{"formula": "amorphous InGaZnO4 of low density (4.75 g/cm³)", "case": "O atom (bonded to 2 In, 1 Ga and 1 Zn; 2.59 Å from the defect) at an O vacancy holding one H (charge +1; as H on metal; the missing O was bonded to 2 Ga and 1 Zn; nearest metals Zn at 2.0 Å, Ga at 2.5 Å, Ga at 3.3 Å, In at 3.6 Å and In at 3.7 Å)", "xc": "r2SCAN", "remark": "such values missed their lab check; a learned potential made the glass; includes a lasting rearrangement of the glass", "¹⁷O quadrupole coupling C_Q (eQV_zz/h) [MHz]": 4.46, "EFG asymmetry parameter η": 0.36}